Calculated properties

Crystal	Symmetry	Case	Theory	Result
Rb2B2Se7	C2/c	-	the study of doping limits (r2SCAN, against HSE06's band edges)	E_CBM − E_pin for n-type doping 0.66 eV
R-Nb2O5	C2/m	(100) surface	DFT (r2SCAN)	surface energy per unit area 0.8 J/m^2